An ordered monolayer of the sulfonic acid C18H38O3S (R-SO3H → RSO3* + H*, R = octadecyl, H* on a surface anion) on clean Cu2O(111) surface (3.23 molecules per nm², 1 per cell) was studied in r2SCAN+rVV10 on rev-vdW-DF2 geometries (remark: this kind of calculation missed its lab check; such changes were mostly too negative; a non-stoichiometric surface may be more stable; includes a rearrangement of the surface), where its change in work function on coating (the step in the vacuum level, with no band bending) equals -0.89 eV.
An ordered monolayer of the phosphonic acid C18H39O3P (R-PO(OH)2 → RPO3H* + ½ H2, R = octadecyl) on bare Mo(110) (4.09 molecules per nm², 2 per cell) was studied in r2SCAN+rVV10 on rev-vdW-DF2 geometries (remark: this kind of calculation missed its lab check; such changes were mostly too negative), where its change in work function on coating equals -2.08 eV.
Within r2SCAN+rVV10 on rev-vdW-DF2 geometries, an ordered monolayer of the thiol C12H10S (R-SH → RS* + ½ H2, R = biphenyl-4-yl) on adsorbate-free Cu(111) surface (3.64 molecules per nm², 1 per cell) (remark: this kind of calculation missed its lab check; without the metal adatoms that real thiolates bind; such changes were mostly too negative) is found to have a change in work function on coating of -1.10 eV.
Within rev-vdW-DF2, an ordered monolayer of the alcohol C8H18O (R-OH → RO* + H*, R = octyl, H* on a surface anion) on bare (101) surface of anatase TiO2 (3.45 molecules per nm², 2 per cell) (remark: this kind of calculation missed its lab check; such changes were mostly too negative; protons moved, so the layer isn't quite the equation's product) is found to have a change in work function on coating (the step in the vacuum level, with no band bending) of -1.47 eV.
Within rev-vdW-DF2, an ordered monolayer of the thiol C12H26S (R-SH → RS* + ½ H2, R = dodecyl) on adsorbate-free W(110) surface (4.04 molecules per nm², 2 per cell) (remark: this kind of calculation missed its lab check; such changes were mostly too negative) is found to have a change in work function on coating of -2.07 eV.
An ordered monolayer of the phosphonic acid C18H39O3P (R-PO(OH)2 → RPO3H* + H*, R = octadecyl, H* on a surface anion) on pristine (0001) face of the α polymorph of Al2O3 (3.41 molecules per nm², 2 per cell) was studied in r2SCAN+rVV10 on rev-vdW-DF2 geometries (remark: this kind of calculation missed its lab check; such changes were mostly too negative; protons moved, so the layer isn't quite the equation's product; includes a rearrangement of the surface), where its change in work function on coating (the step in the vacuum level, with no band bending) equals 0.03 eV.
Within optB88-vdW on rev-vdW-DF2 geometries, an ordered monolayer of the amine C10H6F17N (R-NH2 → RNH2*, R = 1H,1H,2H,2H-perfluorodecyl) on pristine (001) facet of monoclinic-phase WO3 (1.84 molecules per nm², 1 per cell) (remark: this kind of calculation missed its lab check; such changes were mostly too negative) is found to have a change in work function on coating (the step in the vacuum level, with no band bending) of -0.51 eV.
Within BEEF-vdW on rev-vdW-DF2 geometries, an ordered monolayer of the phosphonic acid C12H11O3P (R-PO(OH)2 → RPO3H* + H*, R = biphenyl-4-yl, H* on a surface anion) on pristine (001) facet of monoclinic-phase HfO2 (2.53 molecules per nm², 2 per cell) (remark: this kind of calculation missed its lab check; such changes were mostly too negative; protons moved, so the layer isn't quite the equation's product; includes a rearrangement of the surface) is found to have a change in work function on coating (the step in the vacuum level, with no band bending) of -0.88 eV.